Computed values

Q: What does DFT (r2SCAN) give for a neutral vacancy on the Mg sublattice (V_Mg) in MgSrSi (Pnma, #62) (Mg-rich)?
A: The unrelaxed formation energy E_f is 1.94 eV and the change in total magnetic moment is 0.0 μB.

Q: What does DFT (r2SCAN) give for a neutral Mn vacancy in Ir2MnGa (Fm-3m) (Mn-rich)?
A: The unrelaxed formation energy E_f is 2.12 eV and the change in total magnetic moment is 4.3 μB.

Task: estimate the r2SCAN+rVV10 result for a neutral vacancy on the Sc sublattice (V_Sc) in ScY₃Sb₂ (Ibam, #72) (Sc-rich).
Answer: unrelaxed formation energy E_f 1.68 eV and change in total magnetic moment -1.7 μB

Task: estimate the DFT (r2SCAN) result for a neutral O vacancy in Hf2O(PO4)2 (Cmce) (site 8f at 0 0.06 0.62, O-rich).
Answer: unrelaxed formation energy E_f 5.39 eV and change in total magnetic moment 0.0 μB

Q: What does DFT (r2SCAN) give for a neutral Mg vacancy in CsCl-type MgRh (Pm-3m) (Mg-rich) (remark: ends as Rh on Mg's site beside a vacancy of Rh)?
A: The unrelaxed formation energy E_f is 3.81 eV and the change in total magnetic moment is 0.0 μB.

Q: What does DFT (r2SCAN) give for a neutral P vacancy in β-ZnP2 (P21/c) (site 4e at 0.08 0.74 0.89, P-rich)?
A: The unrelaxed formation energy E_f is 3.13 eV.

Q: What does DFT (r2SCAN) give for a neutral vacancy on the Rh sublattice (V_Rh) in Rh₃Si₄ (Pnma, #62) (site 4c at 0.18 0.25 0.01, Rh-rich)?
A: The unrelaxed formation energy E_f is 3.91 eV and the change in total magnetic moment is 0.0 μB.

Task: estimate the DFT (r2SCAN) result for a neutral vacancy on the W sublattice (V_W) in WSc₂O₆ (P4₂/mnm, #136) (W-rich).
Answer: unrelaxed formation energy E_f 19.70 eV and change in total magnetic moment 2 μB

Task: estimate the DFT (r2SCAN) result for a neutral vacancy on the O sublattice (V_O) in CuNaO (I4/mmm, #139) (O-rich).
Answer: unrelaxed formation energy E_f 4.63 eV and change in total magnetic moment 0.0 μB

Task: estimate the DFT (r2SCAN) result for a neutral vacancy on the Sn sublattice (V_Sn) in CuAl2-type iron distannide (Sn-rich).
Answer: unrelaxed formation energy E_f 1.44 eV and change in total magnetic moment 0.0 μB

Q: What does DFT (r2SCAN) give for a neutral vacancy on the As sublattice (V_As) in Cr₄As₃ (Cm, #8) (site 2a at 0.64 0 0.48, As-rich)?
A: The unrelaxed formation energy E_f is 2.33 eV and the change in total magnetic moment is 0.6 μB.

Q: What does r2SCAN+rVV10 give for a neutral Cd vacancy in CdAlAsSe (R3m) (Cd-rich)?
A: The unrelaxed formation energy E_f is 3.46 eV.

Q: What does DFT (r2SCAN) give for a neutral vacancy on the Ge sublattice (V_Ge) in AuCu3-type UGe₃ (Pm-3m, #221) (Ge-rich)?
A: The unrelaxed formation energy E_f is 0.78 eV and the change in total magnetic moment is 0.8 μB.

Q: What does r2SCAN+rVV10 give for a neutral vacancy on the Te sublattice (V_Te) in trigonal GST (site 2d at 1/3 2/3 0.41, Te-rich)?
A: The unrelaxed formation energy E_f is 1.81 eV and the change in total magnetic moment is 0.0 μB.

Q: What does DFT (r2SCAN) give for a neutral vacancy on the Co sublattice (V_Co) in C15 Co₂Ta (Co-rich)?
A: The unrelaxed formation energy E_f is 2.48 eV and the change in total magnetic moment is -1.3 μB.

Task: estimate the DFT (r2SCAN) result for a neutral vacancy on the Nb sublattice (V_Nb) in NbTi₅C₆ (C2/m, #12) (Nb-rich).
Answer: unrelaxed formation energy E_f 9.00 eV and change in total magnetic moment 0.0 μB

Q: What does r2SCAN+rVV10 give for a neutral Cl vacancy in C2H6ClCuN7 (P21/c) (Cl-rich)?
A: The unrelaxed formation energy E_f is 2.96 eV and the change in total magnetic moment is 1 μB.

Q: What does DFT (r2SCAN) give for a neutral Ca vacancy in CaP (P-62m) (site 3g at 0.64 0 0.5, Ca-rich)?
A: The unrelaxed formation energy E_f is 4.41 eV and the change in total magnetic moment is 0.0 μB.

Q: What does DFT (r2SCAN) give for a neutral Nb vacancy in Ca4Nb2O9 (P21/c) (site 4e at 0.18 0.51 0.34, Nb-rich)?
A: The unrelaxed formation energy E_f is 18.95 eV and the change in total magnetic moment is 1 μB.

Q: What does DFT (r2SCAN) give for a neutral vacancy on the Fe sublattice (V_Fe) in B27 iron monoboride (Fe-rich)?
A: The unrelaxed formation energy E_f is 1.97 eV and the change in total magnetic moment is 3.4 μB.

Q: What does DFT (r2SCAN) give for a neutral O vacancy in Ge3Sb4O12 (I-43d) (O-rich)?
A: The unrelaxed formation energy E_f is 4.20 eV and the change in total magnetic moment is 0.0 μB.

Q: What does r2SCAN+rVV10 give for a neutral vacancy on the Te sublattice (V_Te) in chalcopyrite copper gallium telluride (Te-rich)?
A: The unrelaxed formation energy E_f is 3.81 eV and the change in total magnetic moment is 0.0 μB.

Task: estimate the DFT (r2SCAN) result for a neutral In vacancy in Zn4InGaO7 (P63/mmc) (In-rich).
Answer: unrelaxed formation energy E_f 10.19 eV and change in total magnetic moment 3 μB

Q: What does DFT (r2SCAN) give for a neutral vacancy on the O sublattice (v_O) in V₂SnO₇ (Pa-3, #205) (site 24d at 0.06 0.7 0.4, O-rich)?
A: The unrelaxed formation energy E_f is 4.94 eV and the change in total magnetic moment is 0.0 μB.

Q: What does r2SCAN+U give for a neutral La vacancy in LaNiO3 (R-3c) (La-rich)?
A: The unrelaxed formation energy E_f is 13.98 eV and the change in total magnetic moment is -3 μB.

Q: What does DFT (r2SCAN) give for a neutral Zr vacancy in Zr6CuBi2 (P-62m) (site 3f at 0.4 0 0, Zr-rich)?
A: The unrelaxed formation energy E_f is 2.63 eV and the change in total magnetic moment is 0.0 μB.

Task: estimate the DFT (r2SCAN) result for a neutral vacancy on the O sublattice (V_O) in La₄O₄Se₂S (Amm2, #38) (site 4c at 0.24 0 0.09, O-rich).
Answer: unrelaxed formation energy E_f 6.99 eV and change in total magnetic moment 0.0 μB

Task: estimate the DFT (r2SCAN) result for a neutral vacancy on the Si sublattice (V_Si) in tetragonal pentamolybdenum trisilicide (I4/mcm, #140) (site 4a at 0 0 0.25, Si-rich).
Answer: unrelaxed formation energy E_f 2.72 eV and change in total magnetic moment 0.0 μB

Task: estimate the DFT (r2SCAN) result for a neutral Sr vacancy in Sr2Fe3O3Se2 (Pbam) (Sr-rich).
Answer: unrelaxed formation energy E_f 5.08 eV and change in total magnetic moment 0.0 μB

Task: estimate the DFT (r2SCAN) result for a neutral vacancy on the Cr sublattice (V_Cr) in Cr₄Zr₂Si₅ (Ibam, #72) (site 8g at 0 0.31 0.25, Cr-rich).
Answer: unrelaxed formation energy E_f 1.87 eV and change in total magnetic moment 2.3 μB

Q: What does DFT (r2SCAN) give for a neutral Au vacancy in half-Heusler ScAuSn (F-43m) (Au-rich)?
A: The unrelaxed formation energy E_f is 2.60 eV.

Task: estimate the DFT (r2SCAN) result for a neutral O vacancy in Mg3IrO6 (R-3) (site 18f at 0.02 0.2 0.4, O-rich).
Answer: unrelaxed formation energy E_f 3.99 eV and change in total magnetic moment 0.0 μB